I4_1/amd TiO2(101)/Cmcm DyCl3(021) by r2SCAN+rVV10 with HSE06 band edges (remark: 4f levels left out) => band offset VBM(TiO2) − VBM(DyCl3) -0.305 eV, band offset CBM(TiO2) − CBM(DyCl3) -1.50 eV